Computed values

| crystal | symmetry | system | theory | remark | formation energy [eV/atom] |
|---|---|---|---|---|---|
| Al1 Te4 V1 | P2/m | ultrathin sheet, 1L nanosheet | SevenNet-0 (machine-learned potential) | doubtful: it includes the strain energy of another functional's geometry | -0.37 |
| La2TeI2 | R-3m | sheet, 1 layer | PET-OMat-S (machine-learned potential) | doubtful: it includes the strain energy of another functional's geometry | -1.60 |